Computed values

The reaction Mo(MeCp)(CO)2(NO) → Mo(MeCp)(CO)(NO)* + CO* (Mo(MeCp)(CO)2(NO) = dicarbonyl(methylcyclopentadienyl)(nitrosyl)molybdenum) at a full inhibitor layer of butanethiol (bound by BuSH → C4H9* + S* + ½ H2; 2.7 per nm²) on clean (110) surface of tungsten (1.48 nm² cell) was studied in r2SCAN+rVV10 (remark: the inhibitors move aside, over an unknown barrier), where its Bader charge of the reacting W atom at the transition state equals 0.33 e, its Bader charge of the reacting Mo atom at the transition state equals 1.25 e and its Bader charge of the reacting C atom at the transition state equals 0.20 e.